Computed values

Compound & Space group & System & Functional & Bulk modulus [GPa] & lab value \\
\hline
L12 PtPd$_{3}$ & - & on the lattice of MnPd3 & GGA-PBE & 207 & - \\
GaP (gallium phosphide) & F-43m & on the lattice of InP & GFN1-xTB (tight binding) & 30 & unstrained GaP (zincblende, F-43m): bulk modulus 88.7 GPa \\
InGaAl2S6 & P-3m1 & - & MACE-MPA-0 (machine-learned potential) & 87 & - \\
SnSiO$_{4}$ & P-3m1 & - & MACE-MPA-0+D3(BJ) (machine-learned potential) & 92 & - \\